At the transition-state theory on optB88-vdW//r2SCAN+rVV10 level, the reaction CoCp(CO)2 → Co(C5H5)(CO)* + CO* (CoCp(CO)2 = dicarbonyl(cyclopentadienyl)cobalt) on bare Mo(110) slab (A = 1.12 nm², P = 10 Pa) (remark: r2SCAN+rVV10 missed its lab check on sticking probabilities; a structure isn't fully relaxed; the adsorbed molecule has a nearly broken bond; the product can fall back, so it assumes a further step that takes 1 s) shows a log10 of the net rate per site in s⁻¹, ignoring competing reactions (150 °C) of 2.5, a log10 of the net rate per site in s⁻¹, ignoring competing reactions (250 °C) of 2.2, a log10 of the net rate per site in s⁻¹, ignoring competing reactions (350 °C) of 2.0 and a log10 of the net rate per site in s⁻¹, ignoring competing reactions (450 °C) of 1.8. According to optB88-vdW//r2SCAN+rVV10, tetrakis(dimethylamido)hafnium adsorbed on a full inhibitor layer of butanal (bound by butanal → C4H7O* + ½ H2; 6.1 per nm²), less one molecule per cell, on bare Co(0001) slab (lateral cell area: 1.47 nm²) (remark: not checked against measurements; the reference layer relaxed to a lower form) has a molecular adsorption energy (negative if bound) of -0.85 eV. According to transition-state theory on rev-vdW-DF2//r2SCAN+rVV10, the reaction [C4H9S]* + MoO2Cl2 → Cl* + [C4H9S]MoO2Cl at a full inhibitor layer of butanethiol (bound by BuSH → C4H9S* + ½ H2; 6.1 per nm²), less one molecule per cell, on bare Cu(111) slab (A = 1.48 nm², P = 10 Pa) (remark: not checked against measurements; with estimated vibrations) has a log10 of the rate constant of desorption of the gaseous product in s⁻¹ (400 °C) of 11.8. According to transition-state theory on optB88-vdW//r2SCAN+rVV10, the reaction Co(CO)2* + H2 → CoH(CO)2* + H* (with that H on an atom that held the fragment) on methylated amorphous SiO2 (a model of SiOCH), with 2.8 Si-CH3 and 1.4 OH per nm², carrying the product of O-H* + CoCp(CO)2 → O-Co(CO)2* + CpH (A = 1.45 nm², P = 10 Pa) (remark: not checked against measurements; one patch of a glass that a learned potential made; the slab may have a lower form; with estimated vibrations) has a log10 of the rate constant of the reaction from the adsorbed state in s⁻¹ (250 °C) of 8.2. At the optB88-vdW//r2SCAN+rVV10 level, the reaction HfCl4 → HfCl4 (which only trades Cl with the surface, and is left with no bond to it) on β-Si3N4(0001) with Cl and NH coverages of 6.0 and 6.0 nm⁻² (lateral cell area: 1.50 nm²) (remark: r2SCAN+rVV10 missed its lab check on barriers) shows an activation barrier (from the adsorbed state) of 1.58 eV and a transition-state energy (relative to the separated reactants) of 1.14 eV. At the transition-state theory on HSE06-D3(BJ)//r2SCAN+rVV10 level, the reaction O-H* + MoO2Cl2 → O-MoO2Cl* + HCl at a full inhibitor layer of bis(dimethylamino)dimethylsilane (bound by SiMe2(NMe2)2 + H* → SiC4H12N* + C2H7N; 1.7 per nm²) on amorphous HfO2 with 6.7 OH per nm² (1.19 nm² cell, gas at 10 Pa) (remark: not checked against measurements; a structure isn't fully relaxed; from a constrained structure, not a true saddle; one patch of a glass that a learned potential made; with estimated vibrations) shows a Arrhenius activation energy of the reaction from the adsorbed state (400 °C) of 0.77 eV, a log10 of the rate constant of the reaction from the adsorbed state in s⁻¹ (400 °C) of 7.4, a log10 of the reverse rate constant in s⁻¹ (400 °C) of 12.8 and a log10 of the reaction probability per collision (400 °C) of 0.0. According to r2SCAN+rVV10, the reaction O-H* + HfCl4 → O-HfCl3* + HCl at a full inhibitor layer of butanethiol (bound by BuSH + OH* → C4H9S* + H2O; 5.8 per nm²), less one molecule per cell, on hydroxylated hexagonal La2O3(0001), with 10.0 OH per nm² (1.20 nm² cell) (remark: not checked against measurements; from a constrained structure, not a true saddle; the slab has a lower form; the surface has many forms, and lower ones may exist; the true top may be higher) has a transition-state energy (relative to the separated reactants) of -0.03 eV, an activation barrier (from the adsorbed state) of 0.53 eV and a shift of the transition-state energy by the inhibitor (inhibited less uninhibited surface, each at its best site) of 2.44 eV. At the r2SCAN+rVV10 level, a full inhibitor layer of benzaldehyde (bound by benzaldehyde → benzaldehyde*) on bare TiN(100) surface (A = 1.78 nm², θ = 2.2 molecules nm⁻²) (remark: some of the full layer's molecules are radicals) shows a mean length of the O-Ti bonds to the surface of 1.96 Å, a mean length of the C-Ti bonds to the surface of 2.56 Å, a mean Bader charge of a molecule's largest adsorbed fragment of -0.87 e and a change in the cell's dipole moment from the uninhibited surface (positive if its positive end points outward) of -0.94 e Å. According to transition-state theory on rev-vdW-DF2//r2SCAN+rVV10, (cyclopentadienyl)tris(dimethylamido)hafnium adsorbed on wurtzite CoO(0001) with 5.7 bridging OH per nm² (a model of cobalt's native oxide) (1.40 nm² cell, gas at 10 Pa) (remark: not checked against measurements; includes a rearrangement of the surface; this method nearly closes the oxide's gap) has a log10 of the equilibrium fractional coverage by the intact molecule, ignoring reactions (250 °C) of -8.0. According to transition-state theory on optB88-vdW//r2SCAN+rVV10, the reaction Hf(NMe2)4 → C8H23HfN4* + H* (by C-H scission; Hf(NMe2)4 = tetrakis(dimethylamido)hafnium) at a full inhibitor layer of aniline (bound by aniline → C6H6N* + ½ H2; 3.3 per nm²) on bare Ru(10-10) (0.92 nm² cell, gas at 10 Pa) (remark: not checked against measurements; an unconfirmed saddle; crowded by its periodic images; its electronic state is in doubt; r2SCAN+rVV10's magnetism here may be an artefact; the inhibitors move aside, over an unknown barrier; with estimated vibrations) has a log10 of the rate constant of the reaction from the adsorbed state in s⁻¹ (250 °C) of -9.0. At the transition-state theory on optB88-vdW//r2SCAN+rVV10 level, the reaction [C4H9S]* + HfI4 → I* + [C4H9S]HfI3 at a full inhibitor layer of butanethiol (bound by BuSH → C4H9S* + ½ H2; 6.1 per nm²), less one molecule per cell, on bare W(110) (1.48 nm² cell, gas at 10 Pa) (remark: not checked against measurements; from a constrained structure, not a true saddle; the reference layer relaxed to a lower form; the top may be a constrained point on the way into the layer; with estimated vibrations) shows a log10 of the rate constant of the reaction from the adsorbed state in s⁻¹ (250 °C) of -11.7. According to transition-state theory on optB88-vdW//r2SCAN+rVV10, the reaction MoCl5 → MoCl4* + Cl* at a full inhibitor layer of octylphosphonic acid (bound by OctPO3H2 → OctPO3H2*; 4.5 per nm²) on amorphous Al2O3 surface with an OH density of 7.2 nm⁻² (A = 1.11 nm², P = 10 Pa) (remark: not checked against measurements; from a constrained structure, not a true saddle; one patch of a glass that a learned potential made; the reference layer relaxed to a lower form; the slab has a lower form; with estimated vibrations) has a log10 of the rate constant of the reaction from the adsorbed state in s⁻¹ (400 °C) of -26.7. At the transition-state theory on rev-vdW-DF2//r2SCAN+rVV10 level, the reaction Hf(NMe2)4 → Hf(NMe2)3* + NMe2* (Hf(NMe2)4 = tetrakis(dimethylamido)hafnium) at a full inhibitor layer of (dimethylamino)trimethylsilane (bound by SiMe3(NMe2) → SiC5H14N* + ½ H2; 1.9 per nm²) on distorted cubic TaN(100), bare (A = 1.54 nm², P = 10 Pa) (remark: not checked against measurements; from a constrained structure, not a true saddle; its electronic state is in doubt; the ideal slab's distortion is peculiar to this cell; the product can fall back, so it assumes a further step that takes 1 s; the top is only an upper limit; the top may be a constrained point on the way into the layer; the top of the way in, as none of the reaction's own was located; with estimated vibrations) shows a log10 of the net rate per site in s⁻¹, ignoring competing reactions (150 °C) of -20.6, a log10 of the net rate per site in s⁻¹, ignoring competing reactions (250 °C) of -20.9 and a log10 of the net rate per site in s⁻¹, ignoring competing reactions (350 °C) of -21.1. According to r2SCAN+rVV10, MoCl5 adsorbed on a full inhibitor layer of butylphosphonic acid (bound by BuPO3H2 + OH* → PC4H10O3* + H2O; 4.5 per nm²) on hydroxylated monoclinic ZrO2(-111) facet bearing 4.5 bridging OH groups per square nanometer (lateral cell area: 1.33 nm²) (remark: not checked against measurements; the reference layer relaxed to a lower form) has a molecular adsorption energy (negative if bound) of -0.67 eV. At the transition-state theory on optB88-vdW//r2SCAN+rVV10 level, the reaction Si-H* + MoCl5 → Si-Cl* + MoHCl4 at a full inhibitor layer of (dimethylamino)trimethylsilane (bound by SiMe3(NMe2) + H* → SiC3H9* + C2H7N; 3.4 per nm²) on Si(100)-2×1 fully covered by H–Si–Si–OH dimers with the same orientation along the row (A = 1.18 nm², P = 10 Pa) (remark: not checked against measurements; from a constrained structure, not a true saddle; the final products' energy is unknown; with estimated vibrations) shows a log10 of the net rate per site in s⁻¹, ignoring competing reactions (250 °C) of -31.5, a log10 of the net rate per site in s⁻¹, ignoring competing reactions (400 °C) of -24.6 and a log10 of the net rate per site in s⁻¹, ignoring competing reactions (550 °C) of -20.1. According to transition-state theory on r2SCAN+rVV10, the reaction O-H* + Ru(PhEt)(Et-chd) → O-Ru(Et-chd)(PhEt·H)* (Ru(PhEt)(Et-chd) = (1-ethyl-1,4-cyclohexadiene)(ethylbenzene)ruthenium) on amorphous MoO3 with 4.1 OH per nm² (a model of molybdenum's native oxide) (1.46 nm² cell, gas at 10 Pa) (remark: this method missed its lab check on sticking probabilities; a higher saddle may lie on the way; a lower path may exist; one patch of a glass that a learned potential made; with estimated vibrations) has a log10 of the prefactor of the reaction from the adsorbed state in s⁻¹ (250 °C) of 12.6 and a log10 of the rate constant of the reaction from the adsorbed state in s⁻¹ (250 °C) of -2.5.